DFT results

Compound & Symmetry & Case & Functional & Remark & Conduction-band effective mass [mₑ] \\
\hline
AgAlSi2N4 & I-4 & - & PBE+D3(BJ) & - & 0.33 \\
tetragonal SnWO5 & I4mm, No. 107 & under 6 GPa pressure & DFT (PBE) & - & 1.31 \\
hexagonal Mg2Pd3O8 & P63mc, No. 186 & - & LDA+U & - & 1.37 \\
NaNbS2 & P63/mmc & +3% biaxial strain in the (10-10) plane, other dimensions held & DFT (PBE) & doubtful & 0.56 \\
tetragonal Mg2Zn3O5 & I-4m2, No. 119 & -1.5% uniaxial deformation along [001] & DFT (LDA) & - & 0.23 \\
1T-HfS2 & P-3m1 & +2.25% shear strain between [1-100] and [0001] & DFT (LDA) & doubtful & 0.52 \\
cubic K2MgZnH6 & Fm-3m, No. 225 & - & DFT (PBEsol) & doubtful: the gap is so narrow that the bands may be inverted & 0.28 \\
tetragonal ZrHf3O8 & P-4m2, No. 115 & - & optB88-vdW & - & 0.74 \\
monoclinic Zn2GaAl3O8 & Cm, No. 8 & - & DFT (LDA) & - & 0.30 \\
rhombohedral Al2AsP & R3m, No. 160 & - & DFT (PBEsol) & - & 0.31 \\
α-Ga4GeO8 & C2/m & +2% biaxial strain in the (010) plane, other dimensions held & PBE+D3 & - & 0.24 \\
Pb2TiSnO6 & P4/mmm & - & WC & - & 0.29 \\
monoclinic Hf2ZrTiO8 & P2, No. 3 & - & DFT (PBE) & - & 0.97 \\
monoclinic Ge3Si3N8 & Pm, No. 6 & - & PBE+D3 & - & 0.43 \\
monoclinic Na3Li3CdBr8 & C2/m, No. 12 & - & DFT (PBEsol) & - & 0.37 \\
monoclinic Sc2InAlO6 & Cm, No. 8 & lattice fixed to that of Sc2GaAlO6 & DFT (PBEsol) & - & 0.42 \\
monoclinic Sb4S3Se3 & P21/m, No. 11 & (001) plane strained biaxially by +1% & PBE+D3(BJ) & - & 0.40 \\
monoclinic Cd5MnSe2Te4 & Cm, No. 8 & - & DFT (PBE) & - & 0.05 \\
tetragonal Hf3Ti2O10 & I4/mmm, No. 139 & - & rSCAN & - & 2.14 \\
hexagonal InAlO3 & P63/mmc, No. 194 & under 1.5 GPa pressure & DFT (PBEsol) & - & 0.27 \\
orthorhombic Ba2TiSnO6 & Pmm2, No. 25 & - & LAK & - & 1.67 \\
cubic lanthanum aluminate & Pm-3m, No. 221 & (001) plane strained biaxially by +0.5% & LAK & - & 0.55 \\
monoclinic SnSi4C5 & Cm, No. 8 & -0.5% uniaxial deformation along [010] & DFT (PBEsol) & - & 0.29 \\
cubic sodium hexafluoroscandate & Fm-3m, No. 225 & - & AM05 & - & 0.60 \\